## monoclinic ZrO2, complex of Cl replacing O and Si replacing Zr (Cl_{O}–Si_{Zr}), charge 0, spin 1/2, on the O site with 3 Zr at a mean 2.09 Å, about C1 symmetry, nucleus: Zr with 7 O at 2.05 to 2.31 Å, 3.3 Å from the atom with the most spin
DD-PBE0 on HSE06 geometries results
remark: hardly checked against measurements for such a metal; this charge is never the stable one; much of the isotropic part may be the PAW potential's error; the isotropic part is numerically unsure by about 3 MHz; the orbital term is left out, and may be large; the isotropic part lacks core polarization
isotropic component of the ⁹¹Zr hyperfine tensor: 9.43 MHz